First-principles data

r²SCAN with a full core hole predicts that an O atom (neighbours Zn at 1.99 Å (which has 4 O), Zn at 2.07 Å (5 O), In at 2.13 Å (4 O), In at 2.16 Å (4 O); 2.43 Å from the defect) at an O vacancy (charge 0; the missing O was bonded to 4 In; nearest metals In at 2.0 Å, In at 2.0 Å, In at 2.5 Å, In at 3.0 Å and Zn at 3.4 Å) in a-InGaZnO (In:Ga:Zn = 10:1:1) (1 eV broadening, energy scale calibrated to ZnO's measured peak) (remark: such values missed their lab check; a learned potential made the glass; it may ionize in a larger cell) has an O K-edge XANES onset energy at σ = 0.25 Mb of 531.38 eV, an O K-edge XAS intensity-weighted average energy (IWAE, 528–548 eV) of 538.21 eV, an energy of the 1st of 3 peaks in the oxygen K-edge X-ray absorption spectrum of 534.3 eV, a hν at the 2nd of 3 O K-edge absorption maxima of 536.0 eV and an O K-edge XANES peak position (peak 3 of 3) of 542.9 eV.
LAK with a full core hole on r²SCAN geometries gives an O atom (of a hydroxyl; neighbours Ga at 1.90 Å (which has 4 O), Ga at 2.03 Å (5 O); H at 0.978 Å; 0.98 Å from the defect) at interstitial H (charge +1; as a hydroxyl; nearest metals Ga at 2.3 Å, Ga at 2.4 Å, In at 2.6 Å, Ga at 3.0 Å and Ga at 3.0 Å) in amorphous InGaZnO₄ cooled from the melt at 3 K/ps (1 eV broadening, energy scale calibrated to ZnO's measured peak) (remark: such values missed their lab check; a learned potential made the glass) an O K-edge XANES onset energy at σ = 0.25 Mb of 533.88 eV, an O K-edge XAS intensity-weighted average energy (IWAE, 528–548 eV) of 539.67 eV, an energy of the 1st of 2 peaks in the oxygen K-edge X-ray absorption spectrum of 535.8 eV and a hν at the 2nd of 2 O K-edge absorption maxima of 539.5 eV.